DFT results

Crystal	Symmetry	Theory	Calculated band gap [eV]
ZrSn3S8	R-3m	GGA-PBEsol	0.56